DFT (r2SCAN) gives PdAgAuSe in C2/m (2 + 2 superlattice) a theoretical density of 10.80 g/cm^3, an average nearest-neighbor distance of 2.536 Å, a cell parameter a of 5.715 Å, a cell length b of 8.955 Å, a c-axis lattice parameter of 11.79 Å and a ∠(a, c) of the conventional cell of 90.05 °. DFT-LDA gives orthorhombic La$_2$Y$_2$GePTe$_2$ in #65 (SL with (m, n) = (1, 1)) a calculated bandgap of 0.00 eV. DFT (r2SCAN) predicts that rhombohedral Zr$_3$Ta$_3$Al$_2$ in #155 has an enthalpy of formation of -0.12 eV/atom. DFT (r2SCAN) predicts that SrNiAu2 in R3m has a theoretical density of 10.00 g/cm^3, an average nearest-neighbor distance of 2.693 Å, a cell parameter a of 4.461 Å, a c-axis lattice parameter of 15.62 Å and an average bond length from Au to its 6 closest atoms of 2.685 Å. DFT (PBEsol) gives orthorhombic Pd$_3$Ag$_2$Sb in #65 (remark: doubtful: it relaxed to a cell whose proportions differ from the given one's by over 8%) an enthalpy of formation of -0.23 eV/atom. DFT (r2SCAN) predicts that wurtzite-derived Zn$_2$PN$_3$ has a cell volume per atom of 10.4 Å³/atom. DFT (r2SCAN) gives monoclinic Ni$_2$GaSnAl in #13 (SL with (m, n) = (2, 2)) a theoretical density of 7.391 g/cm^3, an average nearest-neighbor distance of 2.464 Å, a cell parameter a of 4.999 Å, a cell length b of 8.346 Å, a c-axis lattice parameter of 7.168 Å and a ∠(a, c) of the conventional cell of 90.60 °. optB88-vdW predicts that Ba4Mg3Cd in Im-3m has a density of states within about 0.4 eV of the Fermi energy of 0.960 states/eV per atom. DFT (r2SCAN) gives orthorhombic MoWBC$_2$ in #44 (SL with (m, n) = (1, 1)) an enthalpy of formation of 0.32 eV/atom. DFT (PBEsol) predicts that cubic Y$_3$GaN in #221 has a density of states within about 0.4 eV of the Fermi energy of 0.358 states/eV per atom. DFT (r2SCAN) predicts that HfZrCuAgSn4 in Pmm2 (1 + 1 superlattice) has a theoretical density of 9.193 g/cm^3, an average nearest-neighbor distance of 2.859 Å, a cell parameter a of 4.153 Å, a cell length b of 4.162 Å, a c-axis lattice parameter of 9.572 Å and an average bond length from Cu to its 12 closest atoms of 2.973 Å. DFT-LDA gives 3R-NbSe$_2$ in #160 a density of states within about 0.4 eV of the Fermi energy of 0.742 states/eV per atom. r²SCAN+rVV10 gives a sheet of Mn2SSe2 (two layers, parallel, Se over Se) a calculated bandgap of 0.00 eV. DFT (PBEsol) predicts that tetragonal Mn$_2$PtNi$_3$ in #123 has a spin polarisation of the electronic states near the Fermi level of 17.91 % and a largest on-site spin moment of 3.168 Bohr magnetons. DFT (r2SCAN) predicts that trigonal Ti$_4$GeBCP in #156 (SL with (m, n) = (1, 1)) has a theoretical density of 4.902 g/cm^3, an average nearest-neighbor distance of 2.298 Å, a cell parameter a of 3.195 Å, a c-axis lattice parameter of 12.18 Å, an average bond length from C to its 6 closest atoms of 2.177 Å and an average bond length from B to its 6 closest atoms of 2.221 Å. DFT (r2SCAN) predicts that Sr2Ni4GaGe in P21/m (2 + 2 superlattice) has a cell volume per atom of 19.2 Å³/atom.